DFT results

| Formula | Symmetry | Method | Remark | Result |
|---|---|---|---|---|
| triclinic aluminum titanium vanadium oxide (AlTi2VO6) | P1 | r2SCAN+U | - | ω_max 719 cm-1; maximum longitudinal phonon frequency at the Gamma point 719 cm-1; ⟨ω_ph⟩ 396 cm-1; first-moment Debye temperature 760 K; width of the largest phonon bandgap 12 cm-1; ZPE 73.7 meV/atom |
| Tl3BSe3 | P21/m | r2SCAN+rVV10 | - | ω_max 729 cm-1; maximum longitudinal phonon frequency at the Gamma point 729 cm-1; ⟨ω_ph⟩ 150 cm-1; first-moment Debye temperature 288 K; width of the largest phonon bandgap 336 cm-1; ZPE 27.9 meV/atom |
| Sr3TiGe2O9 | P-3m1 | r2SCAN meta-GGA | - | ω_max 826 cm-1; ⟨ω_ph⟩ 338 cm-1; first-moment Debye temperature 648 K; width of the largest phonon bandgap 123 cm-1; ZPE 62.8 meV/atom; heat capacity per unit mass at constant volume and 298 K 0.491 J/g·K |
| tetragonal Al2TeS2 | I41md | r2SCAN+rVV10 | - | ω_max 503 cm-1; maximum longitudinal phonon frequency at the Gamma point 503 cm-1; ⟨ω_ph⟩ 251 cm-1; first-moment Debye temperature 482 K; width of the largest phonon bandgap 23 cm-1; ZPE 46.7 meV/atom |
| monoclinic Ni2P5O15 | P2/c | r2SCAN+U | may be too low, without LO-TO splitting | ω_max 1277 cm-1 |
| Ti2GeSi3 | C2221 | r2SCAN meta-GGA | - | ω_max 418 cm-1; ⟨ω_ph⟩ 255 cm-1; first-moment Debye temperature 488 K; width of the largest phonon bandgap 0 cm-1; ZPE 47.4 meV/atom; heat capacity per unit mass at constant volume and 298 K 0.519 J/g·K |
| Cs5NaBi2 | P63/mmc | r2SCAN+rVV10 | has imaginary modes; may be too low, without LO-TO splitting | ω_max 237 cm-1 |
| monoclinic bismuth telluride (BiTe2) | C2/m | r2SCAN+rVV10 | - | ω_max 176 cm-1; ⟨ω_ph⟩ 85 cm-1; first-moment Debye temperature 163 K; width of the largest phonon bandgap 19 cm-1; ZPE 15.8 meV/atom; heat capacity per unit mass at constant volume and 298 K 0.158 J/g·K |
| monoclinic yttrium iron chromium oxide (Y2FeCrO6) | P21/c | r2SCAN+U | - | ω_max 674 cm-1; ⟨ω_ph⟩ 352 cm-1; first-moment Debye temperature 675 K; width of the largest phonon bandgap 62 cm-1; ZPE 65.4 meV/atom; heat capacity per unit mass at constant volume and 298 K 0.506 J/g·K |
| cubic intermetallic Pr3Au3Bi4 | I-43d | r2SCAN+rVV10 | - | ω_max 140 cm-1; ⟨ω_ph⟩ 89 cm-1; first-moment Debye temperature 170 K; width of the largest phonon bandgap 0 cm-1; ZPE 16.5 meV/atom; heat capacity per unit mass at constant volume and 298 K 0.133 J/g·K |
| rhombohedral rubidium holmium sulfide (RbHoS2) | R-3m | r2SCAN+rVV10 | - | ω_max 298 cm-1; maximum longitudinal phonon frequency at the Gamma point 298 cm-1; ⟨ω_ph⟩ 161 cm-1; first-moment Debye temperature 309 K; width of the largest phonon bandgap 34 cm-1; ZPE 29.9 meV/atom |
| rutile-type PdF2 | P42/mnm | r2SCAN meta-GGA | - | ω_max 471 cm-1; maximum longitudinal phonon frequency at the Gamma point 471 cm-1; ⟨ω_ph⟩ 237 cm-1; first-moment Debye temperature 454 K; width of the largest phonon bandgap 28 cm-1; ZPE 44.0 meV/atom |
| monoclinic strontium zinc iridium oxide (Sr3ZnIrO6) | C2/c | r2SCAN meta-GGA | has imaginary modes; may be too low, without LO-TO splitting | ω_max 657 cm-1 |
| triclinic cesium manganese oxide (Cs3MnO3) | P-1 | r2SCAN+U | - | ω_max 608 cm-1; maximum longitudinal phonon frequency at the Gamma point 602 cm-1; ⟨ω_ph⟩ 203 cm-1; first-moment Debye temperature 389 K; width of the largest phonon bandgap 51 cm-1; ZPE 37.7 meV/atom |
| rhombohedral titanium iron nickel antimonide (Ti2FeNiSb2) | R3m | r2SCAN meta-GGA | - | ω_max 340 cm-1; maximum longitudinal phonon frequency at the Gamma point 338 cm-1; ⟨ω_ph⟩ 208 cm-1; first-moment Debye temperature 399 K; width of the largest phonon bandgap 20 cm-1; ZPE 38.7 meV/atom |
| tetragonal zinc beryllium selenide (Zn3BeSe4) | I-42m | r2SCAN meta-GGA | - | ω_max 487 cm-1; maximum longitudinal phonon frequency at the Gamma point 487 cm-1; ⟨ω_ph⟩ 193 cm-1; first-moment Debye temperature 371 K; width of the largest phonon bandgap 201 cm-1; ZPE 36.0 meV/atom |